When In3Ga (space group Cmmm) (at 3 GPa) is calculated with DFT (PBEsol) (remark: doubtful), the average vF is 11.04 10⁵ m/s. We ran DFT (PBEsol) on Hf2NbO6 (space group P-3m1) (+1.5% uniaxial strain along [1-100]) and found that its N(E) within ~0.2 eV of EF is 0.687 states/eV per atom, its elastic strain energy is 1.261 meV/atom and its uniaxial normal stress (compression negative) is 2.856 GPa.